Simulation summary

We ran HSE06 on a neutral Te-on-Se antisite (site 2 of 2) in Hg2SeTe (space group R3m) (32-atom cell) and found that its computed gap between filled and empty levels is 0.000 eV.
We ran optB86b-vdW on Mg5STe4 (space group I-4m2) and found that its hole mass (harmonic mean over directions) is 0.475 m_e.
When the (10-10) surface of Pd6Sb2P (space group P-62m) (12.0 Å film) is calculated with SCAN+rVV10 (remark: doubtful: it includes the strain energy of another functional's geometry), the surface energy is 0.96 J/m².
When substitutional tin on the arsenic site (Sn_{As}) (site 2 of 2) in ordered InAs0.75Sb0.25 (space group Pmm2) (1 in 12) is calculated with r2SCAN, the lattice constant a is 4.428 Å, the lattice constant b is 8.823 Å, the lattice constant c is 6.263 Å, the mean distance from the doped site to its 4 nearest neighbours is 2.767 Å and the change in volume per atom is 1.450 %.
We ran optPBE-vdW on beta-LiSn (space group I41/amd) (remark: doubtful: it includes the strain energy of another functional's geometry) and found that its formation energy is -0.33 eV per atom. In experiments on LiSn (ζ), the formation enthalpy is -70.2 kJ/mol.
When substitutional antimony on the platinum site (Sb_{Pt}) (site 2 of 3) in PtS (space group P42/m) (1 in 16) is calculated with r2SCAN+rVV10, the computed gap between filled and empty levels is 0.000 eV.
We ran PBEsol on NiIr7Fe4 (space group P-3m1) and found that its bulk modulus is 283 GPa.
We ran r2SCAN-L on substitutional platinum on the nickel site (Pt_{Ni}) in NiRh2YSi2 (space group Imma) (1 in 6) (remark: doubtful: it includes the strain energy of another functional's geometry) and found that its substitution energy is -0.29 eV.
When substitutional rhenium on the cadmium site (Re_{Cd}) in rock salt CdSe (1 in 16) is calculated with r2SCAN (remark: doubtful: the moment doesn't fit the electron count, so bands are partly filled on this k-mesh), the net spin moment of the cell is 2.454 μB and the largest spin moment on one atom is 1.840 μB.
We ran PET-OMat-S (machine-learned potential) on GaV4Ta4Ge3 (space group P2/m) and found that its shear modulus (Hill average) is 82.74 GPa, its Young's modulus (Hill average) is 215.9 GPa, its highest zone-centre vibration of the computed cell is 403.2 cm⁻¹, its energy of mixing from TaVGa and TaVGe in the Imma structure is -5.248 meV/atom, its Poisson's ratio (Hill average) is 0.304 and its longitudinal speed of sound in a polycrystal is 5.182 km/s.
We ran HSE06 on substitutional cadmium on the silver site (Cd_{Ag}) in Zn3AgBa2 (space group Fmmm) (1 in 4) and found that its density of states within about 0.4 eV of the Fermi level is 0.621 states/eV per atom.
We ran r2SCAN on the UCs2O4(100) surface (space group I4/mmm) (4.4 Å film) and found that its ionization potential is 3.80 eV.
When a 2D form of In2ZnS4 (space group R3m) (1 layer) is calculated with MACE-MPA-0+D3(BJ) (machine-learned potential), the cleavage energy is 0.48 J/m².
When Ag2Cr3TaS8 (space group P2/m) is calculated with HSE06 (remark: not the ground state), the computed widest gap near the Fermi level is 1.083 eV, the computed gap between filled and empty levels is 1.083 eV and the largest spin moment on one atom is 3.045 μB.
When the MoTi(010) surface (space group Pmmn) (4.4 Å film) is calculated with HSE06, the work function is 4.49 eV.
We ran PBEsol on the (001) surface of Ta2Nb9 (space group C2/m) (6.2 Å film) and found that its density of states within about 0.2 eV of the Fermi level is 1.004 states/eV per atom.